formula, space group, system, functional, remark, result
Ni2Ge, P63/mmc, at 10 GPa, vdW-DF-cx, -, V/N 11.1 Å^3/atom
Ga4PAs3, I-42m, -1.5% biaxial strain in the (001) plane, TASK, -, m_h* (harmonic average over directions) 0.175 m0
Zn3S2Se, P3m1, under biaxial strain of -1.2% in the (11-20) plane, DFT-PBE, -, total (electronic + ionic) dielectric constant 9.7
Sc2AgTiN4, P-6m2, under biaxial strain of -1% in the (0001) plane, PET-OMAD-S (machine-learned potential), -, V/N 12.6 Å^3/atom
HfZrN2, P-6m2, "+1% uniaxial strain along [1-100], other dimensions held", LAK, doubtful, average electron speed at the Fermi level 4.604 10⁵ m/s
ordered Hf0.2Zr0.8N, I4/m, -, MACE-MPA-0 (machine-learned potential), -, shear modulus (VRH average) 128.3 GPa; Young's modulus (Voigt–Reuss–Hill average) 329.8 GPa; single-crystal elastic constant C11 464.7 GPa; single-crystal elastic constant C12 162.6 GPa; single-crystal elastic constant C13 137.8 GPa; single-crystal elastic constant C33 493.7 GPa
ZrHfMo4N6, P-3m1, -, DFT-PBEsol, -, V/N 10.4 Å^3/atom
tetragonal strontium magnesium tungstate, -, -, DFT-PBE, -, total (electronic + ionic) dielectric constant 23.3
BaSr2Co2O6, I4/mmm, -, DFT-r2SCAN, -, max. atomic spin moment m_s 2.730 Bohr magnetons
Y4InN5, Immm, lattice fixed to that of Sc4InN5, DFT-PBEsol, -, mean nearest-neighbor separation 2.244 Å; average Y-site bond length (6 nearest neighbors) 2.258 Å
TaMo, Cmmm, -, DFT-PBE, -, isotropic aggregate V_S 2.421 km s⁻¹; θ_D from the mean sound velocity 315.6 K
ordered Nb0.5Ta0.5Co3, P4/mmm, -, SevenNet-l3i5 (machine-learned potential), -, heat of formation -0.22 eV atom⁻¹